- GaAl6P4As3 [Imm2], Ge on the P site (Ge_P) (site 2 of 2), 1/8 substitution: DFT (r2SCAN) ΔE_sub 2.53 eV
- Pb7SnS6Se2 [P-1], Bi substituting for Pb (next to 5 S and 1 Se), 1 in 14: hybrid DFT (HSE06) (remark: doubtful: it includes the strain energy of another functional's geometry) ΔE_sub 1.16 eV
- VNi14Ga [P4/mmm], Pd substituting for Ni (site 1 of 5), 1 in 28: r²SCAN+rVV10 (remark: doubtful: it includes the strain energy of another functional's geometry) ΔE_sub 0.41 eV
- Y6As5S [C2/m], Gd on the Y site (Gd_Y) (site 2 of 2), 1/18 substitution: DFT (r2SCAN) ΔE_sub 0.17 eV
- chalcopyrite CdSiP2, Ge on the Cd site (Ge_Cd), 1/10 substitution: DFT (r2SCAN) ΔE_sub 2.03 eV
- Ca2BN2F [Pnma], Ni on the B site (Ni_B), 1/8 substitution: r²SCAN+rVV10 ΔE_sub 5.08 eV
- B1 NbC, Cd on the Nb site (Cd_Nb), 1/16 substitution: SG4 ΔE_sub 6.08 eV
- SO3 [P21/c], Fe substituting for S, 1 in 8: optPBE-vdW (remark: doubtful: it includes the strain energy of another functional's geometry) ΔE_sub 1.27 eV